Calculated properties

cubic Laves phase CaPd2 by PET-OMat-S (machine-learned potential) -> lowest zone-centre optic mode frequency (negative when imaginary) 64.43 1/cm
trigonal selenium by PET-OMAD-S (machine-learned potential) (remark: doubtful: it relaxed to a cell whose proportions differ from the given one's by over 8%) -> lowest zone-centre optic mode frequency (negative when imaginary) 114.9 1/cm
nickel selenide [P4_2/mmc, no. 131], under uniaxial strain of +1.5% in the [001] direction by r²SCAN -> lowest zone-centre optic mode frequency (negative when imaginary) 131.2 1/cm
YCuTe2 [P3m1], +2.4% biaxial strain in the (10-10) plane, other dimensions held by GGA-PBEsol -> lowest zone-centre optic mode frequency (negative when imaginary) 63.65 1/cm